{"compound": "Ag1 Ca2 Li1 P2", "space_group": "Pnma", "method": "r2SCAN meta-GGA", "remark": "without LO-TO splitting", "highest Γ-point phonon frequency [cm-1]": 485}
{"compound": "Br5 Ca4 P1", "space_group": "C2/m", "method": "r2SCAN meta-GGA", "ε_∞ (r2SCAN)": 3.69}
{"compound": "CaMgAg2", "space_group": "P4/mmm", "method": "r2SCAN meta-GGA", "V/N [Å³ per atom]": 21.5}
{"compound": "Ca1 Cu1 Li7", "space_group": "P4mm", "method": "r2SCAN meta-GGA", "computed VBM–CBM gap [eV]": 0.00}
{"compound": "K2 Mg1 Se4 Sn1", "space_group": "I-42m", "method": "r²SCAN+rVV10", "magnetic moment [Bohr magnetons per atom]": 0.00}
{"compound": "As2 Mn3", "space_group": "Pn-3m", "method": "HSE06 hybrid DFT", "computed smallest direct band-gap energy E_g,dir [eV]": 1.81}
{"compound": "Mg7 Pd3", "space_group": "P4/mbm", "method": "r2SCAN meta-GGA", "ΔE_f [eV/atom]": -0.41}
{"compound": "CdSb2Po2Br4", "space_group": "P3m1", "method": "HSE06 with spin-orbit coupling", "Rashba parameter at the valence band maximum (HSE06) [eV Å]": 1.97, "overall weight of one spin axis in the CB-edge spin texture with the HSE06 hybrid functional [%]": 50, "E_g^dir − E_g (HSE06+SOC) [eV]": 0.04, "overall uniaxial spin fraction at the valence band maximum in HSE06 [%]": 50, "HSE06 VBM valley splitting [meV]": 0.000}
{"compound": "Ba1 Pb1 Sb1", "space_group": "R-3m", "method": "r²SCAN+rVV10", "V/N [Å³ per atom]": 42.7}
{"compound": "B6 Li4 O12 Ti11", "space_group": "P-62m", "method": "r2SCAN meta-GGA", "V/N [Å³ per atom]": 8.8}
{"compound": "scandium iodide", "space_group": "R-3", "method": "vdW-DF-cx", "ΔE_f [eV/atom]": -1.27, "experiment": "formation enthalpy = -552 kJ/mol (FeCl3 type, 298 K)"}
{"compound": "Ni2 P3 S1", "space_group": "P-1", "method": "r2SCAN meta-GGA", "magnetic moment [Bohr magnetons per atom]": 0.00}
{"compound": "LiNi2MnO4", "space_group": "Cmmm", "method": "r²SCAN+U", "computed smallest direct band-gap energy E_g,dir [eV]": 1.37}
{"compound": "Ra1 Sr1", "space_group": "Pm-3m", "method": "r2SCAN meta-GGA", "density [g/cm^3]": 4.03, "formation energy ΔE_cp relative to the most competing phases [meV atom⁻¹]": 45, "E_coh per atom [eV/atom]": 1.58, "DOS at the Fermi level [per eV per atom]": 1.31}
{"compound": "As1 Ca2 Li1 O1", "space_group": "Ima2", "method": "r2SCAN meta-GGA", "density [g/cm^3]": 3.24, "formation energy ΔE_cp relative to the most competing phases [meV atom⁻¹]": 136, "E_coh per atom [eV/atom]": 4.18}
{"compound": "ordered PbZr0.5Ti0.5O3", "space_group": "I4mm", "system": "wavelength: 1064", "method": "crystal optics for second-harmonic generation (r²SCAN's bands, shifted to HSE06's gap)", "birefringence Δn at 1064 nm": 0.048, "shortest phase-matched second-harmonic wavelength [nm]": 717}
{"compound": "Bi1 In1 Li2 S4", "space_group": "C2/c", "method": "r2SCAN meta-GGA", "V/N [Å³ per atom]": 20.3}
{"compound": "Cs1 Ga1 Te2", "space_group": "I-4m2", "method": "r²SCAN+rVV10", "electron DOS mass [mₑ]": 0.19, "electron effective mass in the lightest direction [mₑ]": 0.19, "heaviest principal electron mass [mₑ]": 0.23, "splitting between the lowest and next conduction bands at the conduction band minimum [eV]": 1.30, "DOS effective mass m_d* for holes [mₑ]": 4.77, "hole effective mass in the lightest direction [mₑ]": 0.60}
{"compound": "Cs3CuGe4", "space_group": "Cmcm", "method": "r2SCAN meta-GGA", "ΔE_f [eV/atom]": -0.17}
{"compound": "K4 Mg1 Mo1 N4", "space_group": "I222", "method": "DFT (PBEsol)", "density [g/cm^3]": 3.02}
{"compound": "O6 Sb1 Sr2 Ta1", "space_group": "P21/c", "method": "r²SCAN, averaged at 300 K", "avg. m_h* [mₑ]": 0.45}
{"compound": "Ca3 Sn1 Te4", "space_group": "I4/mmm", "method": "r²SCAN+rVV10 with independent particles and HSE06's gap", "ε_∞ (IPA)": 10.84, "polarization-dependent absorption edge shift [eV]": 1.27, "theoretical maximum solar cell efficiency for a film 500 nm thick [%]": 33.3, "α at λ = 589 nm [per μm]": 47.92}
{"compound": "Ag1 Br2 Li1", "space_group": "I41/amd", "method": "r²SCAN+rVV10", "density [g/cm^3]": 5.12, "formation energy ΔE_cp relative to the most competing phases [meV atom⁻¹]": 18, "E_coh per atom [eV/atom]": 3.01}
{"compound": "RbCa2RhH8", "space_group": "P-3m1", "method": "r2SCAN meta-GGA", "density [g/cm^3]": 2.40, "formation energy ΔE_cp relative to the most competing phases [meV atom⁻¹]": 31, "E_coh per atom [eV/atom]": 2.94}